Within HSE, Zn2Mo3O8 (space group P63mc) is found to have a computed band-gap energy of 3.00 eV. Experiment gives it a band gap of 1.9 eV. Within HSE, Ba7GeTa32O88 (space group P312) is found to have a computed band-gap energy of 4.23 eV.